DFT results

formula & space group & functional & result \\
\hline
ZrTi2InC & P4/mmm & WC & formation energy -0.62 eV per atom \\
CoCuAl2 & Imm2 & HSE06 & calculated band gap 0.00 eV \\